{"compound": "short-circuited Ir(001)/PbZr0.5Ti0.5O3(001)/Ir(001) capacitor with a tetragonal P4mm film", "system": "17 cation planes thick, ending in PbO, ordered alloy, fcc Ir strained to fit the film, abrupt single-domain model, planes counted from the interface that the polarization points away from", "method": "r2SCAN+rVV10", "remark": "not checked against measurements", "DOS at the Fermi level in cation layer 7 [per eV per cation]": 2.2e-05, "DOS at the Fermi level in cation layer 8 [per eV per cation]": 1.3e-06, "DOS at the Fermi level in cation layer 9 [per eV per cation]": 2.3e-06, "DOS at the Fermi level in cation layer 10 [per eV per cation]": 2.6e-06, "DOS at the Fermi level in cation layer 11 [per eV per cation]": 6.8e-06, "DOS at the Fermi level in cation layer 12 [per eV per cation]": 4.5e-05}
{"compound": "ferroelectric Pca2_1 Hf0.5Zr0.5O2(001) film sandwiched between O-terminated IrO2(100) electrodes under short-circuit conditions", "system": "8 cation planes thick, ordered alloy, rutile IrO2 strained to fit the film, abrupt single-domain model, polarization counted from cubic fluorite, with 1/2 O added and 1/2 H added for each outermost cation at its top interface, polarized away from the top interface, planes counted from the interface that the polarization points away from", "method": "r2SCAN+rVV10", "remark": "not checked against measurements", "DOS at the Fermi level in cation layer 7 [per eV per cation]": 0.0029, "DOS at the Fermi level in cation layer 8 [per eV per cation]": 0.048}
{"compound": "a shorted capacitor of wurtzite Al0.75Y0.25N (0001) between Hf(0001) electrodes", "system": "8 cation planes thick, ordered alloy with zigzag chains of the rarer cation, hcp Hf strained to fit the film, single domain, planes counted from the interface that the polarization points away from", "method": "r2SCAN+rVV10", "remark": "not checked against measurements; the electrode is strained by up to 5.0%; an interface reacted", "DOS at the Fermi level in cation layer 7 [per eV per cation]": 0.031, "DOS at the Fermi level in cation layer 8 [per eV per cation]": 0.078}
{"compound": "metal–ferroelectric–metal stack (P4mm PbTiO3 (001) film, RuAl (001) electrodes with Ru termination, short-circuited)", "system": "16 cation planes thick, ending in TiO2 below and PbO above, CsCl-type RuAl strained to fit the film, abrupt single-domain model, polarized away from the top interface, planes counted from the interface that the polarization points away from", "method": "r2SCAN+rVV10", "remark": "not checked against measurements; the electrode is strained by up to 8.0%", "DOS at the Fermi level in cation layer 7 [per eV per cation]": 0.00014, "DOS at the Fermi level in cation layer 8 [per eV per cation]": 0.0089, "DOS at the Fermi level in cation layer 9 [per eV per cation]": 0.00052, "DOS at the Fermi level in cation layer 10 [per eV per cation]": 0.050, "DOS at the Fermi level in cation layer 11 [per eV per cation]": 0.0016, "DOS at the Fermi level in cation layer 12 [per eV per cation]": 0.17}